Calculated properties

| crystal | space group | case | method | result |
|---|---|---|---|---|
| TlCuBeSe<sub>2</sub> | Cmme, No. 67 | - | DD-RSH-CAM | theoretical band gap by DD-RSH-CAM 1.82 eV |
| KNi<sub>2</sub>Si<sub>2</sub> | I4/mmm, No. 139 | - | PBE | volume 19.4 Å³ per atom |
| GdSI | Pmmn | - | r2SCAN+D4 | largest atomic moment 6.97 μB; magnetisation 0.00 T; lead of parallel spins over the best other order -3 meV per magnetic atom |
| Hf<sub>12</sub>Ti<sub>9</sub>Mo<sub>4</sub>Sn<sub>15</sub> | P6<sub>3</sub>/mcm, No. 193 | - | LDA | volume 19.0 Å³ per atom |
| lithium chlorate(0001) surface | R-3, No. 148 | - | r2SCAN+rVV10 | semilocal ionisation energy 6.50 eV; semilocal electron affinity 1.27 eV |
| RuVN | P3m1 | (0001) surface | r2SCAN+rVV10 | surface energy 2.42 J/m² |
| HgZn<sub>2</sub>F<sub>6</sub> | P-31m, No. 162 | - | r2SCAN+rVV10 | density-of-states mass of the electrons 0.44 mₑ; electron mass in the lightest direction 0.45 mₑ; electron mass in the heaviest direction 0.46 mₑ; density-of-states mass of the holes 11.00 mₑ; hole mass in the lightest direction 2.48 mₑ; hole mass in the heaviest direction 2.62 mₑ |
| BAs:Ge ([Ge] = 10^20.05 cm⁻³, growth temperature 900 °C, anion share 0.5) | - | - | r2SCAN | log10 of the holes per cm³ 20.04; acceptor level 0.0503 eV; log10 of the solubility per cm³ 18.61; supersaturation 0.682 eV |
| Cs<sub>3</sub>CaSnCl<sub>7</sub>(101) surface | I4mm, No. 107 | - | r2SCAN+rVV10 | surface energy 0.23 J/m² |
| CdBeO<sub>2</sub> | Pna2<sub>1</sub>, No. 33 | - | r2SCAN+rVV10 | net moment 0.00 μB per atom |
| Sr2O(O2) | P4/mmm | - | r2SCAN+rVV10 | net moment 0.00 μB per atom |
| Tl2Cu2SiS4 | Ibam | - | r2SCAN+rVV10 | energy of formation -0.55 eV per atom |